Computed values

compound & space group & system & theory & result \\
\hline
PuGa & #139 & +2.25% uniaxial strain along [110], other dimensions held & DFT-PBEsol & density of states N(E) averaged over approximately E_F ± 0.2 eV 2.338 states/eV per atom; spin polarization near the Fermi level 81.92 %; largest single-site spin moment (m_max) 5.268 μ_B; E_strain 3.366 meV per atom; σ_uniaxial (tensile > 0) 2.522 GPa \\
CuSbTe2 & #38 & - & PET-MAD-S 1.6 (machine-learned potential) & volume 25 A^3/atom \\